First-principles data

formula; symmetry; theory; result
HfSc2Mn3Ge3; Amm2; r2SCAN; mean distance from Hf to its 15 nearest neighbours 3.111 Å
monoclinic Hf3TaPd2Si4; #8; r2SCAN; "mean distance from Hf to its 15 nearest neighbours 3.037 Å; mean distance from Ta to its 15 nearest neighbours 3.027 Å"